Ru4ZnAl5 [P4/mmm] / DFT-r2SCAN / electrons per atom (filled shells, Ru 4d) 7.6 / band centre from the Fermi level (filled shells, Ru 4d) -2.21 eV / electrons per atom (filled shells, Zn 3d) 9.9 / band centre from the Fermi level (filled shells, Zn 3d) -8.07 eV / electrons per atom (filled shells, Al 3p) 2.1 / band centre from the Fermi level (filled shells, Al 3p) -3.90 eV
NiVSe₃ [Ama2, orthorhombic] / r2SCAN+rVV10 / electrons per atom (filled shells, Ni 3d) 8.7 / band centre from the Fermi level (filled shells, Ni 3d) -2.19 eV / electrons per atom (filled shells, V 3d) 3.9 / band centre from the Fermi level (filled shells, V 3d) -2.29 eV / electrons per atom (filled shells, Se 4p) 4.4 / band centre from the Fermi level (filled shells, Se 4p) -3.43 eV
NASICON-type NaSn₂(PO₄)₃ [R-3c, rhombohedral] / DFT-r2SCAN / electrons per atom (filled shells, Sn 5s) 0.6 / band centre from the valence band top (filled shells, Sn 5s) -8.61 eV / electrons per atom (filled shells, Sn 5p) 0.9 / band centre from the valence band top (filled shells, Sn 5p) -5.94 eV / electrons per atom (filled shells, P 3p) 1.0 / band centre from the valence band top (filled shells, P 3p) -5.21 eV
Sc₂HfIr₃ [P4/mmm, tetragonal] / DFT-r2SCAN / electrons per atom (filled shells, Sc 3d) 1.8 / band centre from the Fermi level (filled shells, Sc 3d) -3.09 eV / electrons per atom (filled shells, Hf 5d) 3.0 / band centre from the Fermi level (filled shells, Hf 5d) -3.91 eV / electrons per atom (filled shells, Ir 5d) 8.0 / band centre from the Fermi level (filled shells, Ir 5d) -3.36 eV
CoC₈O₄F₄·4H₂O [P-1, triclinic] / r2SCAN+U+rVV10 / electrons per atom (filled shells, O 2p) 4.9 / band centre from the valence band top (filled shells, O 2p) -4.07 eV / electrons per atom (filled shells, F 2p) 5.2 / band centre from the valence band top (filled shells, F 2p) -6.21 eV
Eu2Cl5 [C2/c] / r2SCAN+rVV10 / electrons per atom (filled shells, Eu 5d) 1.4 / electrons per atom (filled shells, Eu 4f) 6.5 / band centre from the Fermi level (filled shells, Eu 4f) -0.68 eV / electrons per atom (filled shells, Cl 3p) 5.4 / band centre from the Fermi level (filled shells, Cl 3p) -2.92 eV
C₁₅H₉NO₂ [P-1, triclinic] / r2SCAN+rVV10 / electrons per atom (filled shells, C 2p) 2.7 / band centre from the valence band top (filled shells, C 2p) -4.85 eV / electrons per atom (filled shells, H 1s) 0.7 / band centre from the valence band top (filled shells, H 1s) -5.63 eV / electrons per atom (filled shells, O 2p) 4.5 / band centre from the valence band top (filled shells, O 2p) -3.93 eV
Ag₃ReBr₂F₆ [C2/m, monoclinic] / DFT-r2SCAN / electrons per atom (filled shells, F 2p) 5.5 / band centre from the valence band top (filled shells, F 2p) -5.44 eV
CeMgNi2As2 [P-3m1] / DFT-r2SCAN / electrons per atom (filled shells, Ce 5d) 2.4 / electrons per atom (filled shells, Ce 4f) 1.2 / band centre from the Fermi level (filled shells, Ce 4f) -0.43 eV / electrons per atom (filled shells, Ni 3d) 9.0 / band centre from the Fermi level (filled shells, Ni 3d) -1.78 eV / electrons per atom (filled shells, As 4s) 1.6
ScVRu2 [P4/mmm] / DFT-r2SCAN / electrons per atom (filled shells, Sc 3d) 1.9 / band centre from the Fermi level (filled shells, Sc 3d) -2.69 eV / electrons per atom (filled shells, V 3d) 3.7 / band centre from the Fermi level (filled shells, V 3d) -2.46 eV / electrons per atom (filled shells, Ru 4d) 7.4 / band centre from the Fermi level (filled shells, Ru 4d) -2.79 eV
Zr4PdSi [P4/mcc] / DFT-r2SCAN / electrons per atom (filled shells, Zr 4d) 3.0 / band centre from the Fermi level (filled shells, Zr 4d) -1.55 eV / electrons per atom (filled shells, Pd 4d) 9.2 / band centre from the Fermi level (filled shells, Pd 4d) -3.94 eV / electrons per atom (filled shells, Si 3p) 3.0 / band centre from the Fermi level (filled shells, Si 3p) -3.00 eV
C6H5BrN2O2 [Pna21] / r2SCAN+rVV10 / electrons per atom (filled shells, N 2p) 2.9 / band centre from the valence band top (filled shells, N 2p) -6.64 eV / electrons per atom (filled shells, Br 4p) 5.0 / band centre from the valence band top (filled shells, Br 4p) -2.71 eV